Simulation summary

[SevenNet-l3i5 (machine-learned potential)] Cr2CN [P-6m2], -1.5% uniaxial strain along [0001]: strain energy = 3.407 meV/atom, uniaxial normal stress (compression negative) = -8.262 GPa
[PBEsol] VO2(R), -2.4% biaxial strain in the (110) plane (remark: doubtful): strain energy = 22.72 meV/atom
[r2SCAN] 4H-SiC [P63mc], +2.4% biaxial strain in the (0001) plane: strain energy = 21.80 meV/atom, mean biaxial stress (tension positive) = 13.42 GPa
[PBE] TiZrBa2O6 [Fm-3m, cubic], +1.6% biaxial strain in the (110) plane, other dimensions held: strain energy = 8.222 meV/atom, mean biaxial stress (tension positive) = 5.547 GPa